First-principles data

| formula | symmetry | functional | remark | result |
|---|---|---|---|---|
| SiSe2 | No. 164 | r2SCAN+rVV10 | - | lattice thermal conductivity along a at 300 K by the Boltzmann equation in r2SCAN 19.34 W/(m K); lattice thermal conductivity along b at 300 K by the Boltzmann equation in r2SCAN 19.34 W/(m K); lattice thermal conductivity along c at 300 K by the Boltzmann equation in r2SCAN 2.18 W/(m K); free path beyond which half of the heat is carried at 300 K by the Boltzmann equation in r2SCAN 36.4 nm; mean lattice thermal conductivity with one isotope of each element at 300 K by the Boltzmann equation in r2SCAN 14.06 W/(m K); share of the heat-carrying phonons' scattering that is by four-phonon collisions at 300 K by the Boltzmann equation in r2SCAN 3.5 % |
| Zn3Se2S | No. 9 | r2SCAN | - | lattice thermal conductivity along a at 300 K by the Boltzmann equation in r2SCAN 15.27 W/(m K); lattice thermal conductivity along b at 300 K by the Boltzmann equation in r2SCAN 13.71 W/(m K); lattice thermal conductivity along c at 300 K by the Boltzmann equation in r2SCAN 15.00 W/(m K); free path beyond which half of the heat is carried at 300 K by the Boltzmann equation in r2SCAN 211.3 nm; mean lattice thermal conductivity with one isotope of each element at 300 K by the Boltzmann equation in r2SCAN 15.08 W/(m K); share of the heat-carrying phonons' scattering that is by four-phonon collisions at 300 K by the Boltzmann equation in r2SCAN 14.0 % |
| Li2EuSiSe4 | I-42m | r2SCAN | without scattering by spins | lattice thermal conductivity along a at 300 K by the Boltzmann equation in r2SCAN 2.07 W/(m K); lattice thermal conductivity along b at 300 K by the Boltzmann equation in r2SCAN 2.07 W/(m K); lattice thermal conductivity along c at 300 K by the Boltzmann equation in r2SCAN 1.76 W/(m K); mean lattice thermal conductivity with one isotope of each element at 300 K by the Boltzmann equation in r2SCAN 2.01 W/(m K); lattice thermal conductivity in its best direction at 300 K by the Boltzmann equation in r2SCAN 2.07 W/(m K) |
| 2H-LiNbS2 | No. 194 | r2SCAN | - | lattice thermal conductivity along a at 300 K by the Boltzmann equation in r2SCAN 19.27 W/(m K); lattice thermal conductivity along b at 300 K by the Boltzmann equation in r2SCAN 19.27 W/(m K); lattice thermal conductivity along c at 300 K by the Boltzmann equation in r2SCAN 2.58 W/(m K); free path beyond which half of the heat is carried at 300 K by the Boltzmann equation in r2SCAN 32.3 nm; mean lattice thermal conductivity with one isotope of each element at 300 K by the Boltzmann equation in r2SCAN 13.85 W/(m K); share of the heat-carrying phonons' scattering that is by four-phonon collisions at 300 K by the Boltzmann equation in r2SCAN 8.0 % |
| Ca2HoTaO6 | No. 14 | r2SCAN | - | lattice thermal conductivity along a at 300 K by the Boltzmann equation in r2SCAN 3.02 W/(m K); lattice thermal conductivity along b at 300 K by the Boltzmann equation in r2SCAN 2.99 W/(m K); lattice thermal conductivity along c at 300 K by the Boltzmann equation in r2SCAN 3.15 W/(m K); free path beyond which half of the heat is carried at 300 K by the Boltzmann equation in r2SCAN 26.6 nm; mean lattice thermal conductivity with one isotope of each element at 300 K by the Boltzmann equation in r2SCAN 3.13 W/(m K); share of the heat-carrying phonons' scattering that is by four-phonon collisions at 300 K by the Boltzmann equation in r2SCAN 14.0 % |
| MgSO3 | No. 62 | r2SCAN | - | lattice thermal conductivity along a at 300 K by the Boltzmann equation in r2SCAN 6.35 W/(m K); lattice thermal conductivity along b at 300 K by the Boltzmann equation in r2SCAN 8.31 W/(m K); lattice thermal conductivity along c at 300 K by the Boltzmann equation in r2SCAN 7.05 W/(m K); free path beyond which half of the heat is carried at 300 K by the Boltzmann equation in r2SCAN 15.5 nm; mean lattice thermal conductivity with one isotope of each element at 300 K by the Boltzmann equation in r2SCAN 7.33 W/(m K); share of the heat-carrying phonons' scattering that is by four-phonon collisions at 300 K by the Boltzmann equation in r2SCAN 7.3 % |
| Sr3Si2As4 | C2/c | r2SCAN | - | lattice thermal conductivity along a at 300 K by the Boltzmann equation in r2SCAN 3.21 W/(m K); lattice thermal conductivity along b at 300 K by the Boltzmann equation in r2SCAN 2.66 W/(m K); lattice thermal conductivity along c at 300 K by the Boltzmann equation in r2SCAN 3.12 W/(m K); free path beyond which half of the heat is carried at 300 K by the Boltzmann equation in r2SCAN 33.2 nm; mean lattice thermal conductivity with one isotope of each element at 300 K by the Boltzmann equation in r2SCAN 3.17 W/(m K); share of the heat-carrying phonons' scattering that is by four-phonon collisions at 300 K by the Boltzmann equation in r2SCAN 8.0 % |
| chalcopyrite CdSiAs2 | I-42d | r2SCAN | - | lattice thermal conductivity along a at 300 K by the Boltzmann equation in r2SCAN 7.97 W/(m K); lattice thermal conductivity along b at 300 K by the Boltzmann equation in r2SCAN 7.97 W/(m K); lattice thermal conductivity along c at 300 K by the Boltzmann equation in r2SCAN 7.13 W/(m K); free path beyond which half of the heat is carried at 300 K by the Boltzmann equation in r2SCAN 242.1 nm; mean lattice thermal conductivity with one isotope of each element at 300 K by the Boltzmann equation in r2SCAN 7.80 W/(m K); share of the heat-carrying phonons' scattering that is by four-phonon collisions at 300 K by the Boltzmann equation in r2SCAN 13.7 % |
| Zn2GaO2N | Cmc21 | r2SCAN | - | lattice thermal conductivity along a at 300 K by the Boltzmann equation in r2SCAN 33.13 W/(m K); lattice thermal conductivity along b at 300 K by the Boltzmann equation in r2SCAN 37.38 W/(m K); lattice thermal conductivity along c at 300 K by the Boltzmann equation in r2SCAN 40.20 W/(m K); free path beyond which half of the heat is carried at 300 K by the Boltzmann equation in r2SCAN 207.4 nm; mean lattice thermal conductivity with one isotope of each element at 300 K by the Boltzmann equation in r2SCAN 38.99 W/(m K); share of the heat-carrying phonons' scattering that is by four-phonon collisions at 300 K by the Boltzmann equation in r2SCAN 7.3 % |
| CuAl5Se8 | F-43m | r2SCAN | - | lattice thermal conductivity along a at 300 K by the Boltzmann equation in r2SCAN 5.62 W/(m K); lattice thermal conductivity along b at 300 K by the Boltzmann equation in r2SCAN 5.62 W/(m K); lattice thermal conductivity along c at 300 K by the Boltzmann equation in r2SCAN 5.62 W/(m K); free path beyond which half of the heat is carried at 300 K by the Boltzmann equation in r2SCAN 78.6 nm; mean lattice thermal conductivity with one isotope of each element at 300 K by the Boltzmann equation in r2SCAN 5.69 W/(m K); share of the heat-carrying phonons' scattering that is by four-phonon collisions at 300 K by the Boltzmann equation in r2SCAN 5.7 % |
| Li4WO5 | No. 79 | r2SCAN | - | lattice thermal conductivity along a at 300 K by the Boltzmann equation in r2SCAN 3.57 W/(m K); lattice thermal conductivity along b at 300 K by the Boltzmann equation in r2SCAN 3.57 W/(m K); lattice thermal conductivity along c at 300 K by the Boltzmann equation in r2SCAN 5.16 W/(m K); free path beyond which half of the heat is carried at 300 K by the Boltzmann equation in r2SCAN 26.0 nm; mean lattice thermal conductivity with one isotope of each element at 300 K by the Boltzmann equation in r2SCAN 4.12 W/(m K); share of the heat-carrying phonons' scattering that is by four-phonon collisions at 300 K by the Boltzmann equation in r2SCAN 21.4 % |
| Mg2Ga2SeS4 | No. 164 | r2SCAN+rVV10 | - | lattice thermal conductivity along a at 300 K by the Boltzmann equation in r2SCAN 13.13 W/(m K); lattice thermal conductivity along b at 300 K by the Boltzmann equation in r2SCAN 13.13 W/(m K); lattice thermal conductivity along c at 300 K by the Boltzmann equation in r2SCAN 1.46 W/(m K); free path beyond which half of the heat is carried at 300 K by the Boltzmann equation in r2SCAN 43.5 nm; mean lattice thermal conductivity with one isotope of each element at 300 K by the Boltzmann equation in r2SCAN 9.47 W/(m K); share of the heat-carrying phonons' scattering that is by four-phonon collisions at 300 K by the Boltzmann equation in r2SCAN 6.2 % |
| AuAsO4 | No. 15 | r2SCAN | - | lattice thermal conductivity along a at 300 K by the Boltzmann equation in r2SCAN 11.52 W/(m K); lattice thermal conductivity along b at 300 K by the Boltzmann equation in r2SCAN 3.99 W/(m K); lattice thermal conductivity along c at 300 K by the Boltzmann equation in r2SCAN 10.82 W/(m K); free path beyond which half of the heat is carried at 300 K by the Boltzmann equation in r2SCAN 44.3 nm; mean lattice thermal conductivity with one isotope of each element at 300 K by the Boltzmann equation in r2SCAN 8.67 W/(m K); share of the heat-carrying phonons' scattering that is by four-phonon collisions at 300 K by the Boltzmann equation in r2SCAN 26.0 % |
| ScIn3S6 | No. 146 | r2SCAN | - | lattice thermal conductivity along a at 300 K by the Boltzmann equation in r2SCAN 2.60 W/(m K); lattice thermal conductivity along b at 300 K by the Boltzmann equation in r2SCAN 2.60 W/(m K); lattice thermal conductivity along c at 300 K by the Boltzmann equation in r2SCAN 3.10 W/(m K); free path beyond which half of the heat is carried at 300 K by the Boltzmann equation in r2SCAN 55.6 nm; mean lattice thermal conductivity with one isotope of each element at 300 K by the Boltzmann equation in r2SCAN 2.77 W/(m K); share of the heat-carrying phonons' scattering that is by four-phonon collisions in r2SCAN at 300 K 6.94 % |
| La3RhO6 | R-3 | r2SCAN | - | lattice thermal conductivity along a at 300 K by the Boltzmann equation in r2SCAN 6.18 W/(m K); lattice thermal conductivity along b at 300 K by the Boltzmann equation in r2SCAN 6.18 W/(m K); lattice thermal conductivity along c at 300 K by the Boltzmann equation in r2SCAN 4.22 W/(m K); free path beyond which half of the heat is carried at 300 K by the Boltzmann equation in r2SCAN 73.8 nm; mean lattice thermal conductivity with one isotope of each element at 300 K by the Boltzmann equation in r2SCAN 5.53 W/(m K); share of the heat-carrying phonons' scattering that is by four-phonon collisions at 300 K by the Boltzmann equation in r2SCAN 4.5 % |
| BaCaMgAs2 | No. 36 | r2SCAN+rVV10 | - | lattice thermal conductivity along a at 300 K by the Boltzmann equation in r2SCAN 2.92 W/(m K); lattice thermal conductivity along b at 300 K by the Boltzmann equation in r2SCAN 1.86 W/(m K); lattice thermal conductivity along c at 300 K by the Boltzmann equation in r2SCAN 2.07 W/(m K); free path beyond which half of the heat is carried at 300 K by the Boltzmann equation in r2SCAN 28.2 nm; mean lattice thermal conductivity with one isotope of each element at 300 K by the Boltzmann equation in r2SCAN 2.31 W/(m K); share of the heat-carrying phonons' scattering that is by four-phonon collisions at 300 K by the Boltzmann equation in r2SCAN 6.9 % |